| Crystal | Space group | Case | Functional | Strain energy [meV/atom] | Half-trace of the in-plane stress tensor (compression negative) [GPa] |
|---|---|---|---|---|---|
| ordered In0.5Ga0.5Te | I222, orthorhombic | (100) in-plane biaxial strain of +1% | PET-OMat-S (machine-learned potential) | 0.673 | 0.347 |